DFT results

Q: What does optB88-vdW give for the point defect Sn_Sb (site 2 of 3) in Al6AsSb5 (space group C2, no. 5) (1 in 20) (remark: doubtful: it includes the strain energy of another functional's geometry)?
A: The ΔE_sub is 1.04 eV.

Task: estimate the DFT-r2SCAN result for the point defect S_O in YAuOSe (space group Cmme, no. 67) (1 in 8).
Answer: ΔE_sub 4.56 eV